Computed values

HgZn2SSe2(010) surface in Cm, 6.0 Å thick layer by GGA-PBEsol → theoretical band gap 1.52 eV
VSnS3Te in P3m1, neutral S-on-Sn antisite, 24 atoms per supercell by r²SCAN → DOS near E_F (about ±0.4 eV) 0.342 states/eV per atom, electron spin polarization in an energy window around E_F 72.84 %, net spin magnetic moment per cell 4.753 μ_B, maximum atom-resolved spin moment 1.440 μ_B
ordered Rb0.5Cs0.5Au2As0.5P0.5 in F222 by PET-OMAD-S (machine-learned potential) (remark: doubtful: it relaxed to a cell whose proportions differ from the given one's by over 8%) → ΔH_mix relative to RbCsAu4P2 (I-4m2) and RbCsAu4As2 (I-4m2) 2.481 meV atom⁻¹
Sc3NiAl3Si2 in P-62m, (10-10) surface, 17.0 Å film by HISS → workfunction 3.40 eV